Calculated properties

* ZrSi2-type hafnium disilicide: linear response in r²SCAN electron-phonon coupling λ 0.25
* titanium aluminium carbide 312 MAX phase: linear response in r²SCAN electron-phonon coupling λ 0.19
* V-Rh-Cu compound V₆RhCu (Pm3̄): linear response in PBEsol electron-phonon coupling λ 0.48
* ZrNbB4 (P6/mmm): linear response in r²SCAN electron-phonon coupling λ 0.37
* InSb2Te4 (R-3m): linear response in r²SCAN electron-phonon coupling λ 1.28
* MgTi₃N₄ (magnesium titanium nitride) (R3̄m), spin-orbit: if heavy: linear response in r²SCAN electron-phonon coupling λ 0.70
* Y₈InSe₄ (yttrium indium selenide) (I4/m): linear response in r²SCAN electron-phonon coupling λ 0.30
* BaNiGe (Pnma): linear response in r²SCAN electron-phonon coupling λ 0.52
* Zr₄Rh₇Ge₆ (zirconium rhodium germanide) (Im3̄m): linear response in r²SCAN electron-phonon coupling λ 0.34
* Sr2Ag5Al5 (Pmmm): linear response in PBEsol electron-phonon coupling λ 0.40
* Zr-Ni-Pd compound Zr₂Ni₂Pd (Immm), spin-orbit: if heavy: linear response in r²SCAN electron-phonon coupling λ 0.72
* MoGeAs (C2/m), spin-orbit: if heavy: linear response in r²SCAN electron-phonon coupling λ 0.15